{"compound": "MgCdO2", "space_group": "Pmmn", "method": "GGA-PBEsol", "calculated direct band gap [eV]": 1.577}
{"compound": "tin carbide (SnC)", "space_group": "P6_3mc", "system": "-1.6% [11-20] uniaxial strain", "method": "HSE06@PBE", "calculated direct band gap [eV]": 1.556}
{"compound": "MgPb3Se2Te2", "space_group": "Cmmm", "method": "HSE", "calculated direct band gap [eV]": 0.786}
{"compound": "Mg2CdBN3", "space_group": "P6_3/mmc", "method": "HSE", "calculated direct band gap [eV]": 0.711}
{"compound": "moissanite-6H (silicon carbide)", "system": "sheared by +3.6% between the [11-20] and [1-100] axes", "method": "DFT-LDA", "calculated direct band gap [eV]": 2.978, "expt.": "unstrained SiC (3C, F-43m): smallest direct gap = 6.0 eV (298 K)"}
{"compound": "BeHg2Te3", "space_group": "Cmc2_1", "method": "LDA (VWN)", "calculated direct band gap [eV]": 0.255}
{"compound": "Sr2TeCl2", "space_group": "R-3m", "system": "in the Sr2TeBr2 lattice", "method": "vdW-DF-cx", "calculated direct band gap [eV]": 3.303}
{"compound": "Pb3GeS3Se", "space_group": "R3m", "method": "HSE", "calculated direct band gap [eV]": 0.786}
{"compound": "CdHg3S4", "space_group": "P-43m", "system": "on the lattice of MgHg3S4", "method": "HISS", "calculated direct band gap [eV]": 1.287, "harmonic average of the effective mass of holes over crystal directions [mₑ]": 0.249}
{"compound": "hexagonal diamond silicon", "space_group": "P6_3/mmc", "system": "sheared by +1.5% between the [11-20] and [0001] axes", "method": "mBJ", "calculated direct band gap [eV]": 1.722, "expt.": "unstrained Si (phase not stated): smallest direct gap = 3.4 eV (4.2 K, at the Γ point)"}
{"compound": "rhombohedral KNbO3", "space_group": "R3m", "system": "+2% biaxial strain in the (10-10) plane, other dimensions held", "method": "r²SCAN", "calculated direct band gap [eV]": 3.734}
{"compound": "GaAl2B2As5", "space_group": "R3m", "method": "GW (G₀W₀@r2SCAN)", "calculated direct band gap [eV]": 1.053, "median optical transition energy E_med [eV]": 5.482}
{"compound": "CsRhS2", "space_group": "R-3m", "method": "HLE17", "calculated direct band gap [eV]": 1.630}
{"compound": "CsVN2", "space_group": "Fd-3m", "system": "-1% uniaxial strain along [110]", "method": "HSE", "calculated direct band gap [eV]": 1.260, "E(ε) − E(0) [meV atom⁻¹]": 0.824, "tension-positive uniaxial stress [GPa]": -1.430}
{"compound": "CaOF", "space_group": "C2/m", "system": "+2.4% biaxial strain in the (001) plane", "method": "DFT-LDA", "calculated direct band gap [eV]": 3.938}
{"compound": "zinc selenate (ZnSeO4)", "space_group": "I4_1/a", "system": "-0.75% [100] uniaxial strain", "method": "HSE06+D3(BJ)", "calculated direct band gap [eV]": 4.430, "median optical transition energy E_med [eV]": 11.41}